| formula | symmetry | case | functional | result |
|---|---|---|---|---|
| Ta6IrRh | Pm-3 | - | AM05 | formation energy from the elements -0.40 eV/atom |
| BaEu2Cu6Al3 | C2/m | +3.6% (010) biaxial strain, out-of-plane dimension fixed | PBEsol | density of states within about 0.4 eV of the Fermi energy 1.482 states/eV per atom; electron spin polarization in an energy window around E_F 65.36 %; largest atomic spin magnetic moment 6.797 μ_B; strain-induced change in total energy 20.57 meV per atom; avg. in-plane stress (+ = tension) 4.140 GPa |